Calculated properties

## a-InGaZnO (In:Ga:Zn = 1:2:1), O atom (bonded to 3 Ga and 1 Zn; to 2 Ga and 1 Zn without the defect; 3.84 Å from the defect) at interstitial H (charge +1; as a hydroxyl; nearest metals Ga at 2.5 Å, Ga at 2.5 Å, Zn at 2.9 Å, In at 3.0 Å and In at 3.9 Å)
LAK on r2SCAN geometries results
remark: such values missed their lab check; a learned potential made the glass
¹⁷O NMR quadrupolar coupling parameter C_Q: 5.37 MHz

## a-InGaO (In:Ga = 1:5), O atom (bonded to 1 In and 2 Ga; 3.72 Å from the defect) at interstitial H (charge -1; as a hydroxyl; nearest metals Ga at 2.5 Å, Ga at 2.6 Å, Ga at 2.8 Å, Ga at 3.0 Å and Ga at 3.2 Å)
r²SCAN results
remark: such values missed their lab check; a learned potential made the glass; metals trap two of the electrons, and in HSE06 such forms are almost never as stable as charge +1; includes a lasting rearrangement of the glass
¹⁷O NMR quadrupolar coupling parameter C_Q: 5.68 MHz
electric field gradient asymmetry parameter: 0.86

## a-InGaO (In:Ga = 1:1), O atom (bonded to 1 In and 2 Ga; 2.82 Å from the defect) at interstitial H (charge +1; as a hydroxyl; nearest metals Ga at 2.3 Å, Ga at 2.4 Å, Ga at 2.7 Å, Ga at 2.8 Å and In at 2.9 Å)
LAK on r2SCAN geometries results
remark: such values missed their lab check; a learned potential made the glass
¹⁷O NMR quadrupolar coupling parameter C_Q: 3.74 MHz

## a-InZnO (In:Zn = 5:1), O atom (bonded to 2 In and 2 Zn; 2.82 Å from the defect) at an O vacancy (charge 0; the missing O was bonded to 3 In and 1 Zn; nearest metals In at 2.1 Å, Zn at 2.1 Å, In at 2.1 Å, In at 2.4 Å and In at 3.8 Å)
LAK on r2SCAN geometries results
remark: such values missed their lab check; a learned potential made the glass; it may ionize in a larger cell
¹⁷O NMR quadrupolar coupling parameter C_Q: 3.57 MHz

## a-InZnO (In:Zn = 1:5), O atom (bonded to 1 In and 3 Zn; 2.70 Å from the defect) at interstitial H (charge +1; as a hydroxyl; nearest metals Zn at 2.4 Å, Zn at 2.4 Å, Zn at 2.5 Å, In at 2.7 Å and Zn at 2.7 Å)
LAK on r2SCAN geometries results
remark: such values missed their lab check; a learned potential made the glass
¹⁷O NMR quadrupolar coupling parameter C_Q: -2.40 MHz

## a-GaZnO (Ga:Zn = 1:5), O atom (bonded to 1 Ga and 3 Zn; 2.78 Å from the defect) (the lower in coupling of 2 such) at an O vacancy holding one H (charge -1; as H on metal; the missing O was bonded to 2 Ga and 1 Zn; nearest metals Ga at 1.6 Å, Zn at 2.0 Å, Ga at 2.9 Å, Zn at 3.0 Å and Zn at 3.3 Å)
r²SCAN results
remark: such values missed their lab check; a learned potential made the glass; metals trap two of the electrons, and in HSE06 such forms are almost never as stable as charge +1
¹⁷O NMR quadrupolar coupling parameter C_Q: -3.49 MHz
electric field gradient asymmetry parameter: 0.23

## a-InGaZnO (In:Ga:Zn = 5:1:3), O atom (bonded to 3 In and 1 Zn; 3.09 Å from the defect) at interstitial H (charge -1; as H on metal; nearest metals Zn at 1.7 Å, Zn at 1.9 Å, In at 2.3 Å, Ga at 2.4 Å and Zn at 3.1 Å)
r²SCAN results
remark: such values missed their lab check; a learned potential made the glass; usually not the lowest form at this charge
¹⁷O NMR quadrupolar coupling parameter C_Q: 1.71 MHz
electric field gradient asymmetry parameter: 0.64

## a-InZnO (In:Zn = 1:2), O atom (bonded to 2 In and 2 Zn; 3.66 Å from the defect) at an O vacancy with one H 2.9 Å away (charge -1; as H on metal; the missing O was bonded to 1 In and 3 Zn; the metals nearest to the vacant site are Zn at 1.5 Å, Zn at 1.6 Å, Zn at 1.9 Å, In at 2.7 Å and In at 2.9 Å)
HSE06 on r2SCAN geometries results
remark: such values missed their lab check; a learned potential made the glass; metals trap two of the electrons, and in HSE06 such forms are almost never as stable as charge +1
¹⁷O NMR quadrupolar coupling parameter C_Q: 2.70 MHz

## a-InGaO (In:Ga = 3:1), O atom (bonded to 4 In at 2.08 to 2.48 Å), no defects, quench #5
r²SCAN results
remark: such values missed their lab check; a learned potential made the glass
¹⁷O NMR quadrupolar coupling parameter C_Q: 3.20 MHz
electric field gradient asymmetry parameter: 0.81

## a-InGaZnO (In:Ga:Zn = 1:3:2), O atom (bonded to 2 Ga and 1 Zn; 2.61 Å from the defect) at interstitial H (charge -1; as a hydroxyl; nearest metals Ga at 2.3 Å, Zn at 2.4 Å, Zn at 2.7 Å, In at 2.8 Å and Ga at 2.8 Å)
r²SCAN results
remark: such values missed their lab check; a learned potential made the glass; metals trap two of the electrons, and in HSE06 such forms are almost never as stable as charge +1; includes a lasting rearrangement of the glass
¹⁷O NMR quadrupolar coupling parameter C_Q: 4.39 MHz
electric field gradient asymmetry parameter: 0.20

## a-GaZnO (Ga:Zn = 5:1), O atom (bonded to 2 Ga and 1 Zn at 1.83 to 2.01 Å), no defects, quench #3
HSE06 on r2SCAN geometries results
remark: such values missed their lab check; a learned potential made the glass
¹⁷O NMR quadrupolar coupling parameter C_Q: 4.59 MHz

## a-InGaZnO (In:Ga:Zn = 2:1:3), O atom (bonded to 1 In, 1 Ga and 2 Zn at 1.84 to 2.54 Å), no defects, quench #3
r²SCAN results
remark: such values missed their lab check; a learned potential made the glass
¹⁷O NMR quadrupolar coupling parameter C_Q: 2.99 MHz
electric field gradient asymmetry parameter: 0.47

## a-GaZnO (Ga:Zn = 2:1), O atom (neighbours Ga at 1.92 Å (which has 4 O), Ga at 1.98 Å (3 O), Ga at 2.03 Å (5 O), Zn at 2.18 Å (4 O); 2.8 Å from the defect) at interstitial H (charge -1; as H on metal; nearest metals Ga at 1.5 Å, Ga at 3.3 Å, Zn at 3.3 Å, Ga at 3.3 Å and Ga at 3.4 Å)
HSE06 on r2SCAN geometries results
remark: such values missed their lab check; a learned potential made the glass; usually not the lowest form at this charge; includes a lasting rearrangement of the glass; the sign means little, as η is near 1
¹⁷O NMR quadrupolar coupling parameter C_Q: 2.45 MHz
electric field gradient asymmetry parameter: 0.92

## a-InGaZnO (In:Ga:Zn = 1:3:6), O atom (bonded to 2 Ga and 1 Zn; 3.80 Å from the defect) at an O vacancy holding one H (charge -1; as H on metal; the missing O was bonded to 1 In, 1 Ga and 2 Zn; nearest metals Zn at 1.9 Å, Zn at 2.0 Å, Ga at 2.0 Å, In at 2.2 Å and Zn at 2.8 Å)
HSE06 on r2SCAN geometries results
remark: such values missed their lab check; a learned potential made the glass; it may ionize in a larger cell; metals trap two of the electrons, and in HSE06 such forms are almost never as stable as charge +1
¹⁷O NMR quadrupolar coupling parameter C_Q: 5.00 MHz

## a-InGaO (In:Ga = 1:2), O atom (bonded to 1 In and 2 Ga; 3.99 Å from the defect) at interstitial H (charge -1; as a hydroxyl; nearest metals Ga at 2.5 Å, In at 2.7 Å, Ga at 3.1 Å, In at 3.2 Å and Ga at 3.2 Å)
LAK on r2SCAN geometries results
remark: such values missed their lab check; a learned potential made the glass; the structure isn't a minimum in HSE06; metals trap two of the electrons, and in HSE06 such forms are almost never as stable as charge +1; includes a lasting rearrangement of the glass
¹⁷O NMR quadrupolar coupling parameter C_Q: 5.43 MHz

## a-GaZnO (Ga:Zn = 1:2), O atom (bonded to 3 Ga at 1.86 to 1.91 Å), no defects, quench #4
r²SCAN results
remark: such values missed their lab check; a learned potential made the glass
¹⁷O NMR quadrupolar coupling parameter C_Q: 6.01 MHz
electric field gradient asymmetry parameter: 0.23

## a-GaZnO (Ga:Zn = 1:1), O atom (bonded to 2 Ga and 2 Zn; 3.23 Å from the defect) at interstitial H (charge -1; as H on metal; nearest metals Zn at 1.7 Å, Zn at 1.7 Å, Zn at 3.2 Å, Ga at 3.3 Å and Ga at 3.3 Å)
LAK on r2SCAN geometries results
remark: such values missed their lab check; a learned potential made the glass; usually not the lowest form at this charge
¹⁷O NMR quadrupolar coupling parameter C_Q: -2.47 MHz

## amorphous In-Ga-Zn oxide (In:Ga:Zn = 3:2:1), O atom (bonded to 3 In and 1 Ga; 3.14 Å from the defect) at interstitial H (charge +1; as a hydroxyl; nearest metals Zn at 2.3 Å, In at 2.4 Å, In at 2.6 Å, In at 2.7 Å and In at 3.5 Å)
LAK on r2SCAN geometries results
remark: such values missed their lab check; a learned potential made the glass
¹⁷O NMR quadrupolar coupling parameter C_Q: -2.79 MHz

## a-InGaZnO (In:Ga:Zn = 3:1:2), O atom (bonded to 1 In and 2 Ga; 3.02 Å from the defect) at interstitial H (charge +1; as a hydroxyl; nearest metals Zn at 2.3 Å, Zn at 2.5 Å, Zn at 2.8 Å, Ga at 3.1 Å and Zn at 3.1 Å)
HSE06 on r2SCAN geometries results
remark: such values missed their lab check; a learned potential made the glass
¹⁷O NMR quadrupolar coupling parameter C_Q: 5.56 MHz

## underdense amorphous InGaZnO4 of density 4.75 g/cm³, O atom (neighbours Zn at 1.89 Å (which has 3 O), Zn at 1.96 Å (4 O), Zn at 2.00 Å (4 O), Zn at 2.04 Å (4 O); 2.74 Å from the defect) at an O vacancy (charge +2; the missing O was bonded to 1 In and 3 Zn; nearest metals Zn at 2.0 Å, Zn at 2.5 Å, In at 2.5 Å, Zn at 2.9 Å and Zn at 3.2 Å)
LAK on r2SCAN geometries results
remark: such values missed their lab check; a learned potential made the glass
¹⁷O NMR quadrupolar coupling parameter C_Q: 2.24 MHz
electric field gradient asymmetry parameter: 0.57

## a-InGaO (In:Ga = 2:1), O atom (bonded to 2 In and 2 Ga at 2.03 to 2.29 Å), no defects, quench #4
HSE06 on r2SCAN geometries results
remark: such values missed their lab check; a learned potential made the glass
¹⁷O NMR quadrupolar coupling parameter C_Q: 2.86 MHz

## a-InZnO (In:Zn = 1:1), O atom (bonded to 2 In and 3 Zn; to 2 In and 2 Zn without the defect; 2.67 Å from the defect) at an O vacancy (charge 0; the missing O was bonded to 2 In and 2 Zn; nearest metals Zn at 1.7 Å, In at 1.8 Å, In at 2.1 Å, Zn at 2.3 Å and Zn at 3.0 Å)
LAK on r2SCAN geometries results
remark: such values missed their lab check; a learned potential made the glass
¹⁷O NMR quadrupolar coupling parameter C_Q: -1.39 MHz

## a-InGaZnO (In:Ga:Zn = 3:1:1), O atom (bonded to 3 In and 1 Zn; 3.24 Å from the defect) at an O vacancy with one H 3.9 Å away (charge +1; as H on metal; the missing O was bonded to 1 In and 3 Zn; the metals nearest to the vacant site are Zn at 2.0 Å, Zn at 2.1 Å, Zn at 2.4 Å, In at 2.5 Å and In at 3.0 Å)
HSE06 on r2SCAN geometries results
remark: such values missed their lab check; a learned potential made the glass
¹⁷O NMR quadrupolar coupling parameter C_Q: -2.23 MHz

## a-InGaZnO (In:Ga:Zn = 1:1:4), O atom (bonded to 1 In, 1 Ga and 2 Zn; 3.05 Å from the defect) at an O vacancy with one H 3.0 Å away (charge -1; as H on metal; the missing O was bonded to 1 In and 2 Zn; the metals nearest to the vacant site are In at 1.5 Å, Zn at 1.7 Å, Zn at 2.6 Å, Ga at 3.1 Å and Zn at 3.1 Å)
LAK on r2SCAN geometries results
remark: such values missed their lab check; a learned potential made the glass; metals trap two of the electrons, and in HSE06 such forms are almost never as stable as charge +1
¹⁷O NMR quadrupolar coupling parameter C_Q: -2.02 MHz